Computed values

melt-quenched amorphous InGaZnO₄ (quench rate 270 K/ps), H atom (of a hydroxyl; nearest O at 0.977 and 1.98 Å; its O has Zn at 2.00 Å (which has 4 O), In at 2.16 Å (5 O), In at 2.60 Å (6 O)) at interstitial H (charge +1; as a hydroxyl; nearest metals Zn at 2.3 Å, In at 2.5 Å, Zn at 2.8 Å, In at 2.9 Å and Zn at 3.1 Å) / HSE06 on r2SCAN geometries (remark: such values missed their lab check, which had only other elements; a learned potential made the glass) / ²H quadrupole coupling constant C_Q 0.264 MHz / EFG asymmetry parameter η 0.05